Calculated properties

With PET-OMat-S (machine-learned potential), we obtain for hexagonal Ba₃RhC₃N₃ (P6₃/m) an atomic volume of 22.3 Å^3/atom.